Computed values

Task: estimate the r2SCAN ΔSCF on r2SCAN+rVV10 geometries result for a surface Y atom (bonded to 5 O, and to O of the adsorbate; 1.4 Å below the adsorbate-free surface's top heavy atom; one of 3 alike) beside reacted HCOOH (split into CHO2 (on Y) and H (on O)) on fluorinated bixbyite Y2O3(111), with 3.1 bridging F per nm² (coverage 0.52 per nm²) (remark: its lab check passed, but had no case like this; other products may be lower; less sure for a transition metal in a compound).
Answer: Y 3d5/2 binding energy shift relative to the substrate peak 0.58 eV, Y 3d5/2 XPS shift due to initial-state effects, measured from the substrate's own peak 0.49 eV and Y 3d5/2 final-state shift vs. the substrate line 0.09 eV